DFT-PBEsol gives Na9SbP2 in Immm, no. 71 (remark: doubtful: the cell and its end members may not have kept one structure) a Na3P–Na3Sb mixing energy (Fm-3m endmembers as reference) of 8.193 meV/atom.